Simulation summary

Q: What does r2SCAN give for an O atom (bonded to 3 Ga; 2.35 Å from the defect) at interstitial H (charge -1; as a hydroxyl; nearest metals Ga at 2.6 Å, Ga at 2.7 Å, Ga at 2.8 Å, Ga at 2.9 Å and Ga at 3.0 Å) in non-crystalline In-Ga oxide of metal composition In:Ga = 1:5 (remark: such values missed their lab check; a learned potential made the glass; metals trap two of the electrons, and in HSE06 such forms are almost never as stable as charge +1; includes a lasting rearrangement of the glass)?
A: The ¹⁷O quadrupole coupling constant (C_Q) is 3.86 MHz and the quadrupolar asymmetry parameter ηQ is 0.36.

Task: estimate the HSE06 on r2SCAN geometries result for an O atom (bonded to 1 In and 2 Zn; to 2 In and 2 Zn without the defect; 3.30 Å from the defect) at an O vacancy (charge 0; the missing O was bonded to 2 In and 2 Zn; nearest metals In at 1.7 Å, Zn at 1.7 Å, In at 2.4 Å, Zn at 2.7 Å and Zn at 3.1 Å) in a-InGaZnO (In:Ga:Zn = 5:1:6) (remark: such values missed their lab check; a learned potential made the glass).
Answer: ¹⁷O quadrupole coupling constant (C_Q) 1.18 MHz